Computed values

- interstitial O in amorphous InGaZnO4 of low density (4.75 g/cm³), at a site where it rests at charge 0 as a peroxide ion, with O bonded to In at 2.17 Å, In at 2.25 Å, and O bonded to Zn at 2.09 Å, In at 2.16 Å: HSE06 (remark: a learned potential made the glass; not checked against measurements, and a related check on crystals missed; a single hole may be bound too weakly; one site in one model; includes a lasting rearrangement of the glass) transition level ε(0/-) measured down from the CBM 0.47 eV, transition level ε(-/2-) measured down from the CBM 1.50 eV, transition level ε(0/-) measured from the VBM 2.29 eV, transition level ε(-/2-) measured from the VBM 1.26 eV